DFT results

## LuTaP2Cl2 (No. 166)
GGA-PBE results
density: 6.284 g/cm^3
mean nearest-neighbour (NN) spacing: 2.578 Å
unit cell dimension a: 4.602 Å
lattice parameter c: 21.13 Å
Lu-site bond length averaged over the 8 nearest neighbours: 2.964 Å

## MnFePd3Co3 (Amm2)
GGA-PBEsol results
density: 10.02 g/cm^3
mean nearest-neighbour (NN) spacing: 2.533 Å
unit cell dimension a: 3.713 Å
unit cell dimension b: 7.400 Å
lattice parameter c: 7.321 Å
Co-site bond length averaged over the 12 nearest neighbours: 2.605 Å

## MgCrO2 (magnesium chromium oxide) (No. 166)
GGA-PBEsol results
remark: not the ground state
density: 4.979 g/cm^3
mean nearest-neighbour (NN) spacing: 2.076 Å
unit cell dimension a: 2.927 Å
lattice parameter c: 14.61 Å
Cr-site bond length averaged over the 6 nearest neighbours: 2.096 Å

## Ir-Fe compound IrFe (No. 166)
LDA results
density: 16.64 g/cm^3
mean nearest-neighbour (NN) spacing: 2.571 Å
unit cell dimension a: 2.623 Å
lattice parameter c: 12.46 Å
Fe-site bond length averaged over the 12 nearest neighbours: 2.597 Å